Computed values

[r2SCAN] BaAg3Te3 in R-3, no. 148, point defect I_{Te}, site fraction 1/12: substitution energy = -1.20 eV
[HSE06] ScZrN2 in P4/mmm: theoretical electronic band gap = 0.00 eV
[SCAN+rVV10] ScAl2Si2 in P-3m1, no. 164 (remark: doubtful: it includes the strain energy of another functional's geometry): ΔHf = -0.33 eV per atom
[r2SCAN] (010)-oriented Sc3TeSe surface in P2_1/m, no. 11, slab thickness = 3.9 Å: density of electronic states g(E) within roughly 0.2 eV on either side of the Fermi level = 0.957 states/eV per atom